WNi3In2 (space group No. 123) / LDA / stiffness matrix element C33 224.1 GPa / stiffness matrix element C44 96.63 GPa / Poisson's ratio (Voigt–Reuss–Hill average) 0.353 / longitudinal acoustic velocity (polycrystalline average) 4.794 km/s / transverse sound velocity vt of the polycrystalline aggregate 2.288 km/s / elastic-constant Debye temperature TD 319.4 K
IrPtCu (space group No. 129) / PBEsol / stiffness matrix element C33 313.1 GPa / stiffness matrix element C44 148.8 GPa / Poisson's ratio (Voigt–Reuss–Hill average) 0.290 / longitudinal acoustic velocity (polycrystalline average) 4.839 km/s / transverse sound velocity vt of the polycrystalline aggregate 2.631 km/s / elastic-constant Debye temperature TD 367.0 K
SO2 (space group Aea2) / HISS+SOC / calculated E_gap 4.90 eV
Nb5Mo (space group No. 65) / HSEsol / calculated E_gap 0.00 eV
SrCuBi (space group No. 109) / r2SCAN / calculated E_gap 0.00 eV
GaAl2As3 (space group No. 119), +2.4% biaxial strain in the (110) plane, other dimensions held / HSE06 / calculated minimum direct band gap 1.822 eV
L12 Pd3Sn (space group No. 221) / r2SCAN / longitudinal acoustic velocity (polycrystalline average) 4.711 km/s / transverse sound velocity vt of the polycrystalline aggregate 2.339 km/s / elastic-constant Debye temperature TD 309.6 K
SiC (space group P-6m2), -1% uniaxial strain along [11-20] / rev-vdW-DF2 / total energy per atom referenced to zero strain 2.044 meV/atom / applied uniaxial stress (σ > 0 for tension) -4.730 GPa
Rb2CdF4 (space group I4/mmm) / r2SCAN / lowest zone-centre optic mode frequency (negative when imaginary) 57.87 cm⁻¹
NiCu3Mg2 (space group No. 164) / HSE06 / lowest zone-centre optic mode frequency (negative when imaginary) 49.69 cm⁻¹
Ca3Bi2 (space group No. 164) / r2SCAN (remark: doubtful: it relaxed to a cell whose proportions differ from the given one's by over 8%) / mean atomic volume 35.8 Å3/atom
Na2BiInTe4 (space group No. 10) / MACE-MPA-0 (machine-learned potential) / lowest zone-centre optic mode frequency (negative when imaginary) 29.85 cm⁻¹